| Crystal | System | Method | Remark | Result |
|---|---|---|---|---|
| In-Ga-Zn oxide (amorphous, 5:1:6 metal atomic ratio) | O atom (bonded to 1 In, 1 Ga and 2 Zn; 3.54 Å from the defect) at an O vacancy holding one H (charge -1; as H on metal; the missing O was bonded to 2 In and 2 Zn; nearest metals Zn at 1.9 Å, In at 2.1 Å, In at 2.1 Å, Zn at 2.5 Å and In at 3.2 Å) | r2SCAN meta-GGA | such values missed their lab check; a learned potential made the glass; it may ionize in a larger cell; metals trap two of the electrons, and in HSE06 such forms are almost never as stable as charge +1 | ¹⁷O quadrupolar coupling constant C_Q 2.46 MHz; ηQ 0.78 |
| low-density a-InGaZnO4 model with ρ = 5.24 g·cm⁻³ | O atom (bonded to 1 In, 1 Ga and 1 Zn at 1.85 to 2.14 Å), non-defective cell, melt-quench realization 1 | r2SCAN meta-GGA | such values missed their lab check; a learned potential made the glass | ¹⁷O quadrupolar coupling constant C_Q 3.74 MHz; ηQ 0.53 |
| am-In2O3 | O atom (bonded to 4 In at 2.09 to 2.32 Å) (the lower in coupling of 2 such), non-defective cell, melt-quench realization 2 | LAK on r²SCAN geometries | such values missed their lab check; a learned potential made the glass | ¹⁷O quadrupolar coupling constant C_Q -1.79 MHz |
| In-Ga-Zn oxide (amorphous, 1:1:2 metal atomic ratio) | O atom (bonded to 2 In and 1 Ga; 3.55 Å from the defect) at interstitial H (charge -1; as H on metal; nearest metals Zn at 1.6 Å, Zn at 1.9 Å, Zn at 2.6 Å, Ga at 2.8 Å and Zn at 3.2 Å) | HSE06 on r²SCAN geometries | such values missed their lab check; a learned potential made the glass; usually not the lowest form at this charge | ¹⁷O quadrupolar coupling constant C_Q 6.04 MHz |